Mo2Se3Te in P3m1, trigonal, -0.75% biaxial strain in the (0001) plane by PBE+D3(BJ) -> softest optical mode frequency at q = 0 (negative if unstable) 30.86 cm^-1
NbSiAs in P4/nmm, tetragonal by PET-OMAD-S (machine-learned potential) -> softest optical mode frequency at q = 0 (negative if unstable) 116.2 cm^-1
HgZnSeTe in R3m, rhombohedral by GGA-PBE -> softest optical mode frequency at q = 0 (negative if unstable) 31.02 cm^-1
Th2BiN2 in I4/mmm by PET-OMat-S (machine-learned potential) -> softest optical mode frequency at q = 0 (negative if unstable) 54.36 cm^-1
InGaPSb in Pmm2, orthorhombic, on the lattice of InGaAsSb by SevenNet-0 (machine-learned potential) -> softest optical mode frequency at q = 0 (negative if unstable) 68.73 cm^-1
Ba2BiTaO6 in R-3 by GGA-PBEsol -> softest optical mode frequency at q = 0 (negative if unstable) 16.61 cm^-1
CuAl in Fd-3m by GGA-PBEsol -> softest optical mode frequency at q = 0 (negative if unstable) 127.9 cm^-1
Nb3Hf2C2N3 in Imm2, orthorhombic by MACE-MPA-0 (machine-learned potential) -> softest optical mode frequency at q = 0 (negative if unstable) 51.93 cm^-1
Bi2Te3 in R-3m, rhombohedral, +0.8% biaxial strain in the (0001) plane by DFT-LDA -> softest optical mode frequency at q = 0 (negative if unstable) 43.48 cm^-1
rhombohedral perovskite KNbO3, at 6 GPa by PW91 -> softest optical mode frequency at q = 0 (negative if unstable) 163.0 cm^-1
NbZr4N5 in Immm, orthorhombic by SevenNet-0 (machine-learned potential) -> softest optical mode frequency at q = 0 (negative if unstable) -98.42 cm^-1
Ge4SSeTe2 in Pm, monoclinic by optB88-vdW -> softest optical mode frequency at q = 0 (negative if unstable) 32.62 cm^-1
cubic PbZrO3 in Pm-3m by GGA-PBE -> softest optical mode frequency at q = 0 (negative if unstable) -123.8 cm^-1
CdAs2O6 in P-31m by GGA-PBEsol -> softest optical mode frequency at q = 0 (negative if unstable) 133.4 cm^-1, average high-frequency dielectric constant 4.181, zero-frequency electronic refractive index (directional average) 2.045, Δn (n_e − n_o) -0.162
GaAl2BSb4 in Pmm2, orthorhombic by GGA-PBEsol -> softest optical mode frequency at q = 0 (negative if unstable) 45.98 cm^-1
MnBr2 in P-3m1, trigonal, on the lattice of CoBr2 by rev-vdW-DF2 -> softest optical mode frequency at q = 0 (negative if unstable) 94.74 cm^-1
ScGaAl2O6 in R3, rhombohedral by MACE-MPA-0 (machine-learned potential) -> softest optical mode frequency at q = 0 (negative if unstable) 198.0 cm^-1
B2NP in P-6m2, hexagonal by PET-OMAD-S+D3(BJ) (machine-learned potential) -> softest optical mode frequency at q = 0 (negative if unstable) -243.3 cm^-1
SnBiSbTe4 in R3m, rhombohedral by DFT-LDA -> softest optical mode frequency at q = 0 (negative if unstable) 35.84 cm^-1
Te2Nb2O9 in Fdd2 by MACE-MPA-0 (machine-learned potential) -> softest optical mode frequency at q = 0 (negative if unstable) -35.85 cm^-1
Pb2TeS in P4/mmm, tetragonal by GGA-PBEsol -> softest optical mode frequency at q = 0 (negative if unstable) -70.58 cm^-1
defect chalcopyrite ZnIn2Se4, -1% biaxial strain in the (001) plane by GGA-PBEsol -> softest optical mode frequency at q = 0 (negative if unstable) 64.28 cm^-1
B2 LaMg in Pm-3m, cubic, +1% biaxial strain in the (110) plane by GGA-PBEsol -> softest optical mode frequency at q = 0 (negative if unstable) 193.6 cm^-1
In2AlP2Sb in Imm2, orthorhombic, +0.75% biaxial strain in the (100) plane by GGA-PBEsol -> softest optical mode frequency at q = 0 (negative if unstable) 49.13 cm^-1